Calculated properties

6H-SiC (space group P63mc), initialized in the P63mc phase by SCAN (remark: doubtful: it includes the strain energy of another functional's geometry) → energy relative to the R3m structure -1.73 meV/atom